DFT results

## (0 0 1)-oriented Mg1 Mn5 O8 surface in I-4m2
DFT (r2SCAN) results
IP: 4.38 eV

## Lu2O3 in Ia-3, (111) surface
DFT (r2SCAN) results
IP: 5.67 eV

## (1 0 -1)-oriented Ba2 Mn1 O3 surface in C2/c
DFT (r2SCAN) results
IP: 2.41 eV

## In2SnSe in I-42d, (110) surface
r²SCAN+rVV10 results
IP: 4.73 eV

## GeAs4Se8 in F-43m, (100) surface
r²SCAN+rVV10 results
IP: 5.23 eV

## (1 0 0)-oriented K2 Se5 Th2 surface in Cmce
r²SCAN+rVV10 results
IP: 3.12 eV

## (1 0 2)-oriented La1 O1 Sb1 Zn1 surface in P4/nmm
DFT (r2SCAN) results
IP: 3.46 eV

## (1 0 2)-oriented Al2 N4 Si1 Zn1 surface in I-42m
DFT (r2SCAN) results
IP: 5.38 eV

## (0001)-oriented Hf1 O3 Sn1 surface in R-3
r²SCAN+rVV10 results
IP: 5.27 eV

## (0 1 0)-oriented Cd1 Cl8 Ga2 surface in Pc
r²SCAN+rVV10 results
IP: 8.19 eV

## (0001)-oriented Lu1 Te2 Tl1 surface in R-3m
r²SCAN+rVV10 results
IP: 3.73 eV

## (1 1 0)-oriented Hf1 N2 Zn1 surface in Pna21
DFT (r2SCAN) results
IP: 4.55 eV

## (11-20)-oriented Mg2 S1 Se1 surface in R3m
r²SCAN+rVV10 results
IP: 6.45 eV

## Pb2Bi2Te5 in P-3m1, (0001) surface
r²SCAN+rVV10 results
IP: 5.58 eV

## (11-20)-oriented Bi3 O6 Sc1 surface in R-3
DFT (r2SCAN) results
IP: 4.72 eV

## (1 0 -2)-oriented Ga1 In1 O5 Sn1 surface in P2/m
DFT (r2SCAN) results
IP: 7.42 eV

## K2CO3 in P21/c, (100) surface
r²SCAN+rVV10 results
IP: 4.42 eV

## SrMg2O3 in Immm, (010) surface
DFT (r2SCAN) results
IP: 4.44 eV

## CsAsSe2 in P21/c, (010) surface
DFT (r2SCAN) results
IP: 4.20 eV

## (2 0 -1)-oriented Ga2 O9 Y4 surface in P21/c
DFT (r2SCAN) results
IP: 5.52 eV

## (0 0 1)-oriented K1 Li1 S1 surface in P4/nmm
DFT (r2SCAN) results
IP: 2.81 eV

## ZrSnO3 in Amm2, (100) surface
r²SCAN+rVV10 results
IP: 5.96 eV

## (0001)-oriented antimony telluride surface in P-3m1
r²SCAN+rVV10 results
IP: 5.12 eV

## Cu2MgSiSe4 in Pmn21, (010) surface
DFT (r2SCAN) results
IP: 5.12 eV